Simulation summary

At the r²SCAN level, an extra Ti atom in amorphous HfAl2O5 (charge 0, mean over cells) (remark: a learned potential made the glass; charge or spin leaves the guest in some cells) shows a Bader charge of Ti (at the transition state of migration) of 1.24 e, a net spin moment (at the transition state of migration) of 1 μB, a distance from Ti to its nearest atom (at the transition state of migration) of 1.98 Å and a strain energy of the glass (at the transition state of migration) of 7.50 eV.

According to r²SCAN, Ti dissolved interstitially in a-SiCN:H with 39% H (charge state q = +3, lowest-energy site per supercell, averaged over supercells) (remark: the glass is a bond-switching model) has a Bader charge of Ti of 1.79 e and a net spin moment of 1 μB.

At the r2SCAN on r2SCAN+rVV10 geometries level, a surface Ti atom (bonded to 5 O, and to Cl of the adsorbate; 0.9 Å below the adsorbate-free surface's top heavy atom) beside reacted MoO2Cl2 (split into ClMoO2 (on O and Ti) and Cl (on Ti)) on bare rutile-phase TiO2 (110) substrate (0.87 nm⁻² coverage) (remark: other products may be lower) shows a Bader charge of Ti (ground state) of 2.27 e.

According to r2SCAN on r2SCAN+rVV10 geometries, a Ti atom (in Cl2Ti; bonded to 2 Cl, and to 3 Ta of the surface) of the adsorbed product of the step TiCl3* → TiCl2* + Cl* (earlier: TiCl4 dissociates at its bond to Cl) on adsorbate-free Ta (110) facet (0.81 nm⁻² coverage) (remark: may be in another magnetic state; the product may have lower forms) has a Bader charge of Ti (ground state) of 0.93 e and a local spin moment of Ti (ground state) of 0.08 μB.

According to r2SCAN on r2SCAN+rVV10 geometries, a surface Ti atom (bonded to 5 N, and to O of the adsorbate; 0.3 Å above the adsorbate-free surface's top heavy atom) beside intact adsorbed MoOCl4 on bare TiN (100) substrate (0.86 nm⁻² coverage) (remark: partly dissociated, with a bond stretched by over 18%; may be in another magnetic state; may include a change of magnetic state) has a Bader charge of Ti (with the core hole, counting its charge) of 1.62 e and a local spin moment of Ti (with the core hole) of -1.55 μB.